DFT results

the reactant complex of the gas-phase reaction HF + Si(NH2)4 → NH3 + SiF(NH2)3, singlet; second reactant: a molecular model of an amino group; surface modeled: silicon nitride; PBE0-D3(BJ)//ωB97X-D3(BJ) (remark: not checked against measurements); relative enthalpy ΔH at 298 K (isolated reactants taken as zero) -54.4 kJ mol⁻¹
reactant complex of the gas-phase ligand exchange SiH(N(CH3)2)3 + AlH3 → SiH2(N(CH3)2)2 + AlH2(N(CH3)2), singlet; PBE0-D3(BJ)//ωB97X-D3(BJ) (remark: not checked against measurements); relative enthalpy ΔH at 298 K (isolated reactants taken as zero) -112.2 kJ mol⁻¹
reactant complex of the gas-phase reaction Al(CH3CH(CH3)O)(CH3)2 + Si(OH)2(OSiH3)2 → Al(OSi(OH)(OSiH3)2)(CH3CH(CH3)O)(CH3) + CH4, singlet; second reactant: a molecular model of a geminal silanol; surface modeled: silica; PW6B95-D3(BJ)//ωB97X-D3(BJ) (remark: not checked against measurements); relative enthalpy ΔH at 298 K (isolated reactants taken as zero) -107.2 kJ mol⁻¹
reactant complex of the gas-phase reaction MoH2Cp2 + HOSiH2OSiH2OH → MoH(OSiH2OSiH2OH)Cp2 + H2, singlet; second reactant: a molecular model of a pair of neighbouring silanols; surface modeled: silica; ωB97M-V//ωB97X-D3(BJ) (remark: not checked against measurements); relative enthalpy ΔH at 298 K (isolated reactants taken as zero) -58.8 kJ mol⁻¹
post-reaction complex for the gas-phase ligand metathesis Co(CH2CHCH2)(CO)3 + Si2H6 → CoH(CO)3 + CH2CHCH2SiH2SiH3, singlet; ωB97M-V//ωB97X-D3(BJ) (remark: not checked against measurements); relative enthalpy ΔH at 298 K (isolated reactants taken as zero) -21.4 kJ mol⁻¹
exit-channel complex of the protolysis RhCl(PF3)2(g) + HI(g) → RhI(PF3)2(g) + HCl(g), singlet; PW6B95-D3(BJ)//ωB97X-D3(BJ) (remark: not checked against measurements); relative enthalpy ΔH at 298 K (isolated reactants taken as zero) -103.7 kJ mol⁻¹
prereaction complex for gas-phase formation of CuH(SiHCl2)Cl from CuCl and SiH2Cl2 by oxidative addition (OA), singlet; PBE0-D3(BJ)//ωB97X-D3(BJ) (remark: not checked against measurements); relative enthalpy ΔH at 298 K (isolated reactants taken as zero) -87.7 kJ mol⁻¹
the reactant complex of the gas-phase reaction HfCl4 + Si(NH2)4 → Hf(NH2)Cl3 + SiCl(NH2)3, singlet; second reactant: a molecular model of an amino group; surface modeled: silicon nitride; PBE0-D3(BJ)//ωB97X-D3(BJ) (remark: not checked against measurements); relative enthalpy ΔH at 298 K (isolated reactants taken as zero) -155.6 kJ mol⁻¹
pre-reaction adduct for gas-phase formation of SiCl2(OCH3)(CH2CH2CH3) and SiCl(OSiH3)3 from SiCl3(CH2CH2CH3) and Si(OCH3)(OSiH3)3, singlet; second reactant: a molecular model of a methoxy group; surface modeled: silica; PW6B95-D3(BJ)//ωB97X-D3(BJ) (remark: not checked against measurements); relative enthalpy ΔH at 298 K (isolated reactants taken as zero) -32.2 kJ mol⁻¹
the reactant complex of the gas-phase ligand exchange MoOCl3 + AlH(CH3)2 → MoH(O)Cl2 + Al(CH3)2Cl, doublet; ωB97M-V//ωB97X-D3(BJ) (remark: not checked against measurements); relative enthalpy ΔH at 298 K (isolated reactants taken as zero) -128.2 kJ mol⁻¹
reactant complex of the gas-phase reaction HfCpCl3 + SiH3NHSiH3 → Hf(N(SiH3)2)CpCl2 + HCl, singlet; second reactant: a molecular model of an imide bridge; surface modeled: silicon nitride; PBE0-D3(BJ)//ωB97X-D3(BJ) (remark: not checked against measurements); relative enthalpy ΔH at 298 K (isolated reactants taken as zero) -32.1 kJ mol⁻¹
product-side complex along the gas-phase abstraction path from TaF5 + SiH3 to TaF4 + SiH3F, doublet; r²SCAN-D4//ωB97X-D3(BJ) (remark: not checked against measurements; strong spin-orbit coupling is left out); relative enthalpy ΔH at 298 K (isolated reactants taken as zero) -54.6 kJ mol⁻¹